Calculated properties

Calculations on a (112̄0)-oriented surface of K₅AuP₂ (potassium gold phosphide) (No. 166) (thickness t = 13.9 Å) with DFT-HSE06 yield an E_vac − E_CBM of 1.94 eV.

With DFT-PBEsol, we obtain for a (100)-oriented surface of TiPd₂Sn intermetallic (No. 139) (thickness t = 4.3 Å) a vacuum work function of 4.40 eV.

With DFT-PBEsol, we obtain for a (101) film of Pt3Ga (about 9 Å thick, with Co for the outermost Pt) a vacuum work function of 4.96 eV.

Calculations on Sb substituting for Pb (site 2 of 2) in RbNaPb2As2 (P3m1) (1 in 8) with PBEsol+SOC (remark: doubtful: it includes the strain energy of another functional's geometry) yield a substitution energy E_sub of 0.22 eV.